Simulation summary

hexagonal BN, Al–N complex (Al_B–N_B), charge -1, S = 1/2, close to C1 site symmetry, experimental lattice parameters / r²SCAN on HSE06 geometries (remark: this charge is never the stable one; a lower, rearranged state exists) / net spin magnetization summed over all Al sites 0.25 electrons / net spin magnetization summed over all B sites 0.48 electrons / net spin magnetization summed over all N sites 0.27 electrons
α-Al2O3, Ca–vacancy complex (Ca_Al–V_O), spin-1/2 center with charge 0 and roughly C1 symmetry / r²SCAN on HSE06 geometries / net spin magnetization summed over all Al sites 0.52 electrons / net spin magnetization summed over all Ca sites 0.18 electrons / net spin magnetization summed over all O sites 0.29 electrons
wurtzite AlN, Be–vacancy complex (Be_Al–V_N), spin-1/2 center with charge -1, near-Cs symmetry / HSE / net spin magnetization summed over all Al sites 0.71 electrons / net spin magnetization summed over all Be sites 0.01 electrons / net spin magnetization summed over all N sites 0.28 electrons
alpha-quartz GeO2 in P3121, Al on Ge's site next to F on O's site, charge +1, spin 1/2, about C1 symmetry / r²SCAN on HSE06 geometries (remark: HSE06, which gave the structure, may spread the hole too far) / net spin magnetization summed over all Al sites -0.01 electrons / net spin magnetization summed over all F sites 0.00 electrons / net spin magnetization summed over all Ge sites -0.02 electrons / net spin magnetization summed over all O sites 1.03 electrons
HfZrO4 in No. 7, Al–Ti complex (Al_Hf–Ti_Hf), spin-1/2 center of approximate C1 symmetry in the -2 charge state, polar o-phase, Hf and Zr ordered on alternate (001) planes / DD-PBE0 on HSE06 geometries / net spin magnetization summed over all Al sites 0.00 electrons / net spin magnetization summed over all Hf sites 0.01 electrons / net spin magnetization summed over all O sites 0.08 electrons / net spin magnetization summed over all Ti sites 0.89 electrons / net spin magnetization summed over all Zr sites 0.02 electrons
wurtzite GaN in P63mc, Al on Ga's site next to Be on Ga's site, charge 0, spin 1/2, about Cs symmetry / r²SCAN on HSE06 geometries / net spin magnetization summed over all Al sites 0.00 electrons / net spin magnetization summed over all Be sites 0.00 electrons / net spin magnetization summed over all Ga sites -0.01 electrons / net spin magnetization summed over all N sites 1.01 electrons
4H-SiC, Al–Al complex (Al_Si–Al_Si), 4H, Q = 0, S = 1, k-site Si plus k-site Si, pseudo-Cs / r²SCAN on HSE06 geometries (remark: the ground state is unsure; probably depends on the cell's size) / net spin magnetization summed over all Al sites 0.05 electrons / net spin magnetization summed over all C sites 1.91 electrons / net spin magnetization summed over all Si sites 0.04 electrons
beta-Si3N4 in No. 176, Al–Al complex (Al_Si–Al_Si), spin-1/2 center with charge -1, near-Cs symmetry / r²SCAN on HSE06 geometries / net spin magnetization summed over all Al sites 0.00 electrons / net spin magnetization summed over all N sites 1.00 electrons / net spin magnetization summed over all Si sites 0.00 electrons
monoclinic HfO2, Al–La complex (Al_Hf–La_Hf), spin-1/2 center with charge -1 and roughly C1 symmetry / DD-PBE0 on HSE06 geometries (remark: this charge is never the stable one) / net spin magnetization summed over all Al sites 0.00 electrons / net spin magnetization summed over all Hf sites -0.02 electrons / net spin magnetization summed over all La sites 0.01 electrons / net spin magnetization summed over all O sites 1.01 electrons
β-Ga2O3, Al–Ca complex (Al_Ga–Ca_Ga), charge +1, spin 1, on the Ga site with 6 O at a mean 2.00 Å and the Ga site with 6 O at a mean 2.00 Å, about C1 symmetry / r²SCAN on HSE06 geometries / net spin magnetization summed over all Al sites -0.01 electrons / net spin magnetization summed over all Ca sites -0.01 electrons / net spin magnetization summed over all Ga sites -0.03 electrons / net spin magnetization summed over all O sites 2.05 electrons